DFT results

## fergusonite GdNbO4, (010)-oriented surface, 5.5 Å thick layer
DFT-r2SCAN results
surface energy: 1.21 J/m2

## Mn5 Ta4 V1 (P4/mmm), (101)-oriented surface, 5.9 Å thick layer
DFT-r2SCAN results
surface energy: 3.73 J/m2

## Ba1 Ir1 Rh1 Si2 (I-4m2), (100)-oriented surface, 8.2 Å thick layer
BEEF-vdW results
remark: doubtful: it includes the strain energy of another functional's geometry
surface energy: 1.36 J/m2

## Rh1 Ti2 (Cmcm), (001)-oriented surface, 8.7 Å thick layer
DFT-PBEsol results
surface energy: 2.14 J/m2

## Cu1 O4 Y2 (Cmce), (110)-oriented surface, 4.9 Å thick layer
DFT-HSE06 results
remark: doubtful: it includes the strain energy of another functional's geometry
surface energy: 1.66 J/m2

## B2 Fe2 La3 N3 (I4/mmm), (100)-oriented surface, 3.6 Å thick layer
DFT-HSE06 results
remark: doubtful: it includes the strain energy of another functional's geometry
surface energy: 1.16 J/m2

## Bi1 Ca2 S1 (R-3m), (11-20)-oriented surface, 6.0 Å thick layer
DFT-HSE06 results
remark: doubtful: it includes the strain energy of another functional's geometry
surface energy: 0.70 J/m2

## Ag1 Mg2 Ni1 (P4/mmm), (110)-oriented surface, 15.2 Å thick layer
DFT-r2SCAN results
surface energy: 1.16 J/m2

## Y2Sb (Pnma), (110) surface, 7.6 Å film
AM05 results
remark: doubtful: it includes the strain energy of another functional's geometry
surface energy: 1.12 J/m2

## As2 La1 Ni1 (P4/nmm), (100)-oriented surface, 4.0 Å thick layer
HSE12 results
remark: doubtful: it includes the strain energy of another functional's geometry
surface energy: 0.78 J/m2

## ordered Cs0.5K0.5CdSb (P-3m1), (11-20)-oriented surface, 7.2 Å thick layer
r2SCAN+SOC results
surface energy: 0.40 J/m2

## Cd1 Hg2 S3 (Cc), (010)-oriented surface, 18.6 Å thick layer
PET-MAD-S 1.6+D3(BJ) (machine-learned potential) results
surface energy: 0.47 J/m2